DFT results

r2SCAN+rVV10 gives GaTe in P-3m1 a magnetic moment per atom of 0.00 μ_B/atom.
r2SCAN predicts that SrLaSn₂SiP₃S₁₂ in P1 has a magnetic moment per atom of 0.00 μ_B/atom.
HSE06 predicts that Rb₄KTlCd₂Ga₂Se₈ in Pc has a magnetic moment per atom of 0.00 μ_B/atom.
r2SCAN+rVV10 gives BiTe in Fm-3m a magnetic moment per atom of 0.00 μ_B/atom.
r2SCAN gives NaCuS₂ in C2/m a magnetic moment per atom of 0.00 μ_B/atom.
r2SCANh gives Tl₆TeO₁₂ in R3̄ a magnetic moment per atom of 0.00 μ_B/atom.
r2SCANh predicts that Zn2I5Cl in C2/c has a magnetic moment per atom of 0.00 μ_B/atom.
r2SCAN predicts that CoAl₂ in Fm3̄m has a magnetic moment per atom of 0.00 μ_B/atom.
r2SCAN predicts that TiMoSb₃ in P4̄c2 has a magnetic moment per atom of 0.00 μ_B/atom.
r2SCAN+rVV10 gives Sb₄TeSe₅ in R3̄m a magnetic moment per atom of 0.00 μ_B/atom.
r2SCAN predicts that CdTe₂ in Pnnm has a magnetic moment per atom of 0.00 μ_B/atom.
r2SCAN gives KSe₃ in C2/m a magnetic moment per atom of 0.00 μ_B/atom.
HSE06 gives CuGaGeSiAsP₃ in P1 a magnetic moment per atom of 0.00 μ_B/atom.
r2SCAN gives LaNiN in P42/mmc a magnetic moment per atom of 0.00 μ_B/atom.
r2SCAN+rVV10 predicts that Cs₃AgZnGaSb₃ in P6̄ has a magnetic moment per atom of 0.00 μ_B/atom.
r2SCAN+D4 gives AlGeSe in R3̄m a magnetic moment per atom of 0.00 μ_B/atom.
r2SCAN+rVV10 gives SrB₂O₄ in R3̄c a magnetic moment per atom of 0.00 μ_B/atom.
r2SCAN+rVV10 predicts that Er₁₅Ga₂Si₁₄ in Imm2 (remark: 4f moments left out) has a magnetic moment per atom of 0.00 μ_B/atom.
r2SCAN gives Pd₂AgHg in P4/mmm a magnetic moment per atom of 0.00 μ_B/atom.
r2SCAN gives KBaAu4 in P6/mmm a magnetic moment per atom of 0.00 μ_B/atom.
r2SCAN predicts that CaAlO(BO₃) in Cccm has a magnetic moment per atom of 0.00 μ_B/atom.
r2SCAN gives CuFe4AlS8 in F-43m a magnetic moment per atom of 0.00 μ_B/atom.
HSE06 predicts that LiBeTaO₄ in Pnma has a magnetic moment per atom of 0.00 μ_B/atom.
r2SCAN predicts that In₄Ge(PF₆)₄BrF in P1 has a magnetic moment per atom of 0.00 μ_B/atom.